Compound  Symmetry  System  Functional  Remark  Result
fluorinated monoclinic ZrO2(-111), with 18.0 F per nm²  -  reaction Zr(CH3CN)* + CH3CN(g) → Zr(CH3CN)2* at a top Zr atom (originally bonded to 6 F; already out on the surface, 6.4 Å from its lattice site), in a rebuilt form of the surface, 1.33 nm² cell  rev-vdW-DF2//r²SCAN+rVV10  not checked against measurements; a state may be metastable; includes a rearrangement of the surface; the surface has many rebuilt forms, and lower ones may exist; the surface is metastable, as it has a lower form  ΔE_rxn for the ligand-uptake step -1.22 eV
Ti-substituted 4H-SiC (P63mc, 6.25% of C atoms replaced, dopant density 3.0×10²¹ cm⁻³)  -  neutral dopant in a periodic supercell, quasi-cubic site with 4 Si neighbors, undoped r2SCAN lattice parameters, Cs site symmetry, without SOC  LAK on r²SCAN geometries  not checked against measurements; the structure may be peculiar to so small a cell  theoretical band center of the second-lowest in-gap dopant band relative to E_VBM 1.77 eV; theoretical minimum energy of the second-lowest defect band within the gap, measured from the valence-band edge 1.65 eV; theoretical upper band edge of the 2nd-lowest gap impurity band above the VB edge 2.05 eV; occupation of the second-lowest in-gap impurity band 100 %; percentage of the second-lowest gap impurity band residing on the Ti atom 46 %; Ti-neighbor weight of the next-to-lowest impurity band in the gap 26 %
hexagonal germanium dioxide  -  hydrogen in an interstitial position paired with nitrogen replacing oxygen, charge +1, spin 1/2, about C1 symmetry, nucleus: O with 2 Ge at 1.73 to 1.75 Å, 2.77 Å from the atom with the most spin  DFT-HSE06  -  local p-channel spin population (PAW-sphere projection) 0.021 electrons
a-InGaZnO₄ (6.9 OH/nm²)  -  surface Ga atom (bonded to 3 O, and to N of the adsorbate; 1.1 Å below the adsorbate-free surface's top heavy atom) beside the adsorbed product of the step O-Hf(NEtMe)3* + H2O → O-Hf(NEtMe)2(OH)* + HNEtMe (earlier: Hf(NEtMe)4 binds at O-H and loses NEtMe as HNEtMe), θ = 0.86 nm⁻²  PBEsol ΔSCF on r²SCAN+rVV10 geometries  its lab check passed, but had no case like this; one small patch, and a learned potential made the glass; the surface is metastable, as it has a lower form; the product may have lower forms  Ga 2p3/2 binding energy shift relative to the substrate peak 0.22 eV
interstitial F atom in the subsurface layers of the Ni/Si-terminated NiSi(010) slab  -  lattice parameters b < a < c, adsorbed F at 10.4 atoms/nm² (6 per cell), the weakest-bound one placed in its lowest-energy site 2.15 to 4.3 Å deep, others left on the surface  rev-vdW-DF2  a whole plane shifted sideways, so it may depend on the slab's size; metastable, as a structure with a displaced host atom lies lower  largest shift in a host atom's position caused by all fluorine atoms in the cell 0.75 Å; energy cost of the host-lattice distortion caused by all F atoms in the cell together 3.44 eV
Ta₅N₆  #193  hydrogen in an interstitial position, P_H₂ = 1 bar, solid solution only, compounds not considered  r²SCAN+rVV10 on rescaled r²SCAN geometries  not checked against measurements; the real crystal is probably full of vacancies, unlike this ideal one  log10 of the hydrogen solubility (atoms per host atom) at 100 °C -13.4; log10 of the hydrogen solubility (atoms per host atom) at 400 °C -9.1; log10 of the hydrogen solubility (atoms per host atom) at 800 °C -7.2
CoSi₂ (cobalt disilicide)  #225  Ir impurity, chemical potentials bounded by the elemental phases or spontaneous vacancy formation, competing compounds not considered  DFT-r2SCAN  not checked against measurements  Co-rich equilibrium activation enthalpy of interstitial diffusion, with its most stable site as the zero of energy 3.04 eV; Si-rich equilibrium activation enthalpy of interstitial diffusion, with its most stable site as the zero of energy 3.65 eV
MoCl4 adsorbed on Mo(321) precovered with 5.4 Al per nm²  -  1.11 nm² cell  rev-vdW-DF2  it may split as it lands  minimum Mo-Mo bond length between adsorbate and surface 2.52 Å; shortest Mo–Al bond length between adsorbate and surface 2.89 Å; shortest Cl–Al bond length between adsorbate and surface 2.30 Å; shortest Cl–Mo bond length between adsorbate and surface 2.46 Å; longest intra-adsorbate Mo-Cl bond length 2.54 Å
TiB2  P6/mmm  Cr migration by the vacancy mechanism, on Ti's site, paired with a vacancy of Ti, rich limits set by the pure elements or spontaneous vacancies, ignoring other compounds  PBEsol on r²SCAN geometries  the same calculation in r2SCAN missed its lab check; may not be converged with the cell's size; diffusion in real samples may be far faster  Q with thermal equilibrium vacancies (Ti-rich limit) 11.06 eV; Q with thermal equilibrium vacancies (B-rich limit) 7.67 eV
Si (silicon)  #227  Pd dopant on the Si lattice site at the Shockley partial with 30° between its line and Burgers vector, Burgers vector 1/6⟨112⟩, line along ⟨110⟩, glide plane (111), core structure: glide set, with its core atoms paired along the line, one defect per 15.4 Å of line  dielectric-dependent r²SCAN hybrid on r²SCAN geometries  the same calculation in r2SCAN missed its lab check  defect–dislocation binding energy for q = 0, positive for attraction 1.26 eV
low-density amorphous SiO₂ network  -  reaction Si-O + H2 → Si-H + H-O of one molecule with one Si-O bond, single typical site: bond length 1.61 Å, Si under attack with 4 O neighbors, departing O with 2 Si neighbors and a bond angle of 146°  rev-vdW-DF2 on r²SCAN+rVV10 geometries  not checked against measurements; the glass is a bond-switching model  pre-reaction complex (PRC) formation energy from the free gas molecule and the empty glass host -0.09 eV
beta-Ga2O3  C2/m  As on Ga's site, on the Ga site with 6 O neighbours at a mean 2.00 Å, net spin 1 μB at charge +1 and 0 μB at charge 0, in a metastable form at charge +1  DFT-HSE06  one charge is never the lowest (negative U)  ε(+/0) − Ev 2.64 eV; Ec − ε(+/0) 1.57 eV